Calculated properties

r2SCAN+rVV10 gives monoclinic Ta5Sb2As2 (C2/m, monoclinic) (remark: doubtful: it includes the strain energy of another functional's geometry) a mixing energy relative to Ta5As4 and Ta5Sb4 in the I4/m structure of -17.42 meV per atom.